First-principles data

In5AlSb3As3 in P3m1; MACE-MPA-0 (machine-learned potential) (remark: without LO-TO splitting); ω_max(Γ) 295 cm-1
In4Pd6SnPb in C2/m; r²SCAN; mean atomic volume 18.2 Å^3/atom
strontium trisulfide in Aea2, no. 41, (001) plane strained biaxially by -1.2%; LDA; mean atomic volume 22.7 Å^3/atom
intermetallic Cr5Al in C2/m, no. 12; r²SCAN; length of lattice vector a 9.037 angstrom; unit cell dimension b 2.855 angstrom; cell parameter along the c axis 5.780 angstrom; ρ 6.746 g cm⁻³; mean nearest-neighbor separation 2.428 angstrom; ∠(a, c) of the conventional cell 108.7 deg